First-principles data

With r2SCAN, we obtain for an In atom (bonded to 5 O; to 6 O without the defect; 2.42 Å from the defect) at an O vacancy holding two H (charge 0; as two H on metals; the missing O was bonded to 3 In and 1 Zn; nearest metals In at 2.1 Å, In at 2.3 Å, Zn at 2.3 Å, In at 2.4 Å and Zn at 2.9 Å) in amorphous InGaZnO$_4$ (a-InGaZnO$_4$) (remark: not checked against measurements; a learned potential made the glass; includes a lasting rearrangement of the glass; with the core hole its sign may differ) an initial-state In 1s core-level shift (CLS) from the mean In binding energy in the defect-free film of 0.37 eV and an initial-state contribution to the In 1s binding energy shift, referenced to the same atom with no defect present of 0.46 eV.